Calculated properties

DFT (PBEsol) run on HfZr2N3 in P-3m1, (10-10) surface, 11.1 Å film finished: mean nearest-neighbor separation = 2.164 Å, film thickness (nucleus to nucleus) = 9.800 Å, smallest interatomic separation = 2.018 Å
PBE+D3(BJ) run on Sn₂PtS₂Se₄ in Cm, sheet, 1 layer finished: mean nearest-neighbor separation = 2.542 Å, thickness d from the bottommost to the topmost atom = 3.240 Å, cell parameter a = 3.732 Å, lattice parameter b = 19.24 Å
DFT (PBEsol) run on ZrGeO4 in I41/a, (001) surface, 5.3 Å film finished: mean nearest-neighbor separation = 1.843 Å, film thickness (nucleus to nucleus) = 4.374 Å, smallest interatomic separation = 1.798 Å
DFT (PBE) run on TiGeSi in F222, (110) surface plane, 8.5 Å film finished: mean nearest-neighbor separation = 2.548 Å, film thickness (nucleus to nucleus) = 7.614 Å, smallest interatomic separation = 2.505 Å
PBE+D3(BJ) run on Y₂Bi₂Se₃Te₃ in Cm, sheet, 1 layer finished: mean nearest-neighbor separation = 2.929 Å, thickness d from the bottommost to the topmost atom = 7.170 Å, cell parameter a = 4.234 Å, lattice parameter b = 7.324 Å
DFT (PBEsol) run on Rh3Te2 in Cmcm, (100) surface, 5.5 Å film finished: mean nearest-neighbor separation = 2.581 Å, film thickness (nucleus to nucleus) = 4.019 Å, smallest interatomic separation = 2.539 Å
DFT (PBEsol) run on PtNiGe₂ in Pmn2₁, (100) surface plane, 7.2 Å film finished: mean nearest-neighbor separation = 2.381 Å, film thickness (nucleus to nucleus) = 5.630 Å, smallest interatomic separation = 2.304 Å
DFT (PBE) run on ordered Ga₀.₂Al₀.₈As in Imm2, (100) surface plane, 4.1 Å film finished: mean nearest-neighbor separation = 2.419 Å, film thickness (nucleus to nucleus) = 2.522 Å, smallest interatomic separation = 2.415 Å
DFT (PBE) run on TiMoAl₆ in C2/m, (010) surface plane, 3.8 Å film finished: mean nearest-neighbor separation = 2.622 Å, film thickness (nucleus to nucleus) = 1.959 Å, smallest interatomic separation = 2.567 Å
DFT (PBE) run on CdZn₂O₃ in P3m1, (11-20) surface plane, 6.7 Å film finished: mean nearest-neighbor separation = 1.965 Å, film thickness (nucleus to nucleus) = 5.559 Å, smallest interatomic separation = 1.877 Å
PBE+D3(BJ) run on ZrTi₂SnS₈ in Pm, sheet, 1 layer finished: mean nearest-neighbor separation = 2.450 Å, thickness d from the bottommost to the topmost atom = 3.263 Å, cell parameter a = 3.522 Å, lattice parameter b = 12.24 Å
DFT (PBEsol) run on SnPb3Se2Te2 in C2/m, (100) surface, 14.4 Å film finished: mean nearest-neighbor separation = 2.966 Å, film thickness (nucleus to nucleus) = 13.38 Å, smallest interatomic separation = 2.852 Å
DFT (PBEsol) run on MgZn₃S₃Se in Cm, (010) surface plane, 5.8 Å film finished: mean nearest-neighbor separation = 2.304 Å, film thickness (nucleus to nucleus) = 4.350 Å, smallest interatomic separation = 2.234 Å
DFT (PBE) run on rock-salt ScP in Fm-3m, (001) surface, 13.3 Å film finished: mean nearest-neighbor separation = 2.621 Å, film thickness (nucleus to nucleus) = 10.78 Å, smallest interatomic separation = 2.569 Å
PBE+D3(BJ) run on PtSiSe₂TeS in Cm, sheet, 1 layer finished: mean nearest-neighbor separation = 2.433 Å, thickness d from the bottommost to the topmost atom = 2.937 Å, cell parameter a = 3.586 Å, lattice parameter b = 6.228 Å
PBE+D3(BJ) run on 1T-PtSe2 in P-3m1, sheet, 2 layers finished: mean nearest-neighbor separation = 2.518 Å, thickness d from the bottommost to the topmost atom = 7.608 Å, average layer-to-layer distance = 4.978 Å
DFT (LDA) run on LaPdGa₃ in I-4m2, (100) surface plane, 6.3 Å film finished: mean nearest-neighbor separation = 2.605 Å, film thickness (nucleus to nucleus) = 4.879 Å, smallest interatomic separation = 2.409 Å
DFT (PBE) run on TaWCO in P3m1, (11-20) surface plane, 4.5 Å film finished: mean nearest-neighbor separation = 1.967 Å, film thickness (nucleus to nucleus) = 4.755 Å, smallest interatomic separation = 1.927 Å
DFT (PBE) run on hcp Ni in P63/mmc, (11-20) surface, 7.5 Å film finished: mean nearest-neighbor separation = 2.385 Å, film thickness (nucleus to nucleus) = 5.991 Å, smallest interatomic separation = 2.368 Å
DFT (PBE) run on BaCa₅ in C2/m, (010) surface plane, 12.0 Å film finished: mean nearest-neighbor separation = 3.939 Å, film thickness (nucleus to nucleus) = 9.987 Å, smallest interatomic separation = 3.912 Å
DFT (PBE) run on TiCoSi in Pnma, (100) surface plane, 6.1 Å film finished: mean nearest-neighbor separation = 2.306 Å, film thickness (nucleus to nucleus) = 5.804 Å, smallest interatomic separation = 2.190 Å
DFT (PBE) run on BaFe2P2O8 in P-1, (100) surface, 4.0 Å film finished: mean nearest-neighbor separation = 1.704 Å, film thickness (nucleus to nucleus) = 3.303 Å, smallest interatomic separation = 1.530 Å
DFT (PBE) run on hcp Ir in P63/mmc, (11-20) surface, 5.5 Å film finished: mean nearest-neighbor separation = 2.625 Å, film thickness (nucleus to nucleus) = 3.840 Å, smallest interatomic separation = 2.625 Å
DFT (PBEsol) run on Fe₂Co in Fmmm, (010) surface plane, 6.0 Å film finished: mean nearest-neighbor separation = 2.391 Å, film thickness (nucleus to nucleus) = 3.981 Å, smallest interatomic separation = 2.356 Å